Computed values

a shorted capacitor of tetragonal (P4mm) BaTiO3 (001) between Pt(001) electrodes (17 cation planes thick, ending in BaO, at -3% biaxial strain, fcc Pt strained to fit the film, abrupt single-domain model, planes counted from the interface that the polarization points away from) was studied in r²SCAN+rVV10 (remark: not checked against measurements), where its out-of-plane polar cation-anion offset in cation plane 13 equals 0.26 Å, its out-of-plane polar cation-anion offset in cation plane 14 equals 0.25 Å, its out-of-plane polar cation-anion offset in cation plane 15 equals 0.27 Å, its out-of-plane polar cation-anion offset in cation plane 16 equals 0.24 Å and its out-of-plane polar cation-anion offset in cation plane 17 equals 0.34 Å.